3C-SiC, Mn on C's site, charge +1, 2 unpaired electrons, Mn relaxed off the site, like an interstitial beside a vacancy, no free-carrier scattering, 1e20 defects/cm³ by PBEsol (partly with r2SCAN force constants) + T-matrix and Boltzmann transport (remark: the same calculation in r2SCAN missed its lab check on dopants that give free carriers; the defect's scattering is probably a little low; leaves out scattering by the defect's spin or reorientation; may not be converged in the phonon mesh; from a small supercell, whose images affect the defect strongly) → lattice thermal conductivity at 300 K (with only the defect's force-constant change) 199 W/(m K)
corundum (aluminium oxide), As(Al) center, direction-averaged, q = +2, n_def = 1e20 cm⁻³, carrier-phonon scattering not included by PBEsol (partly with r2SCAN force constants) + T-matrix and Boltzmann transport (remark: the same calculation in r2SCAN missed its lab check on dopants that give free carriers; the defect's scattering is probably a little low) → lattice thermal conductivity at 300 K (free paths limited by boundaries to 20 nm) 11.0 W/(m K), lattice thermal conductivity at 300 K (free paths limited by boundaries to 100 nm) 17.5 W/(m K), lattice thermal conductivity at 300 K (free paths limited by boundaries to 1000 nm) 25.5 W/(m K)
ZnInGaO4 (R3m), Si on In's site, ordered model, charge +1, no free-carrier scattering, 1e20 defects/cm³, averaged over directions by r2SCAN + T-matrix and Boltzmann transport (remark: this method missed its lab check on dopants that give free carriers; the defect's scattering is probably a little low; the real, disordered material conducts heat much less well) → lattice thermal conductivity at 300 K (free paths limited by boundaries to 20 nm) 5.15 W/(m K), lattice thermal conductivity at 300 K (free paths limited by boundaries to 100 nm) 8.98 W/(m K), lattice thermal conductivity at 300 K (free paths limited by boundaries to 1000 nm) 15.2 W/(m K)
w-aluminium nitride, O(N) center, direction-averaged, q = +1, n_def = 1e20 cm⁻³, carrier-phonon scattering not included by HSE06 (partly with r2SCAN force constants) + T-matrix and Boltzmann transport (remark: the same calculation in r2SCAN missed its lab check on dopants that give free carriers) → lattice thermal conductivity at 300 K (with only the defect's mass change) 339 W/(m K)